Calculations on BeLi6O4 (space group P-4m2) with HSE06 yield a calculated bandgap energy of 6.80 eV.
Calculations on AlGaO4Si (space group P63) with r2SCAN+rVV10 yield a volume per atom of 14.2 A^3/atom.
Calculations on B3NaO5 (space group I-42d) with r2SCAN yield a density of 1.85 g/cc, an energy relative to competing phases of 18 meV/atom and a cohesive energy E_c of 6.30 eV atom⁻¹. As measured, (Na2O)0.25(B2O3)0.75 (alloy, amorphous) has a density of 2.266 g/cm³ (annealed glass, batch composition, Archimedes in kerosene).
With r2SCAN+rVV10, we obtain for B2RaS4 (space group C2/c) a total magnetic moment per atom of 0.00 μB/atom.
Calculations on Zr4RhCu (space group I422) with isotropic Eliashberg theory in PBEsol yield a superconducting critical temperature T_c from the isotropic Eliashberg equations of 7.2 K.
With r2SCAN, we obtain for GeOs2S2Sn (space group Pm) a volume per atom of 17.2 A^3/atom.
With r2SCAN, we obtain for CdO4Rb2Si (space group P21) a density of 4.61 g/cc and a cohesive energy E_c of 4.52 eV atom⁻¹.
With r2SCAN, we obtain for B2CaF8 (space group I4/m) an electronic dielectric constant of 1.75.
With r2SCAN+rVV10, we obtain for GeLiNO (space group Pca21) a volume per atom of 10.8 A^3/atom.
With r2SCAN, we obtain for AgZnScS3 (space group R3m) a density of 4.11 g/cc, an energy relative to competing phases of 12 meV/atom and a cohesive energy E_c of 4.14 eV atom⁻¹.
Calculations on InMoS2 (space group P-6m2) with r2SCAN+rVV10 yield a calculated bandgap energy of 0.00 eV.
With r2SCAN, we obtain for BaLi2Pt2 (space group I4/mmm) a total magnetic moment per atom of 0.00 μB/atom.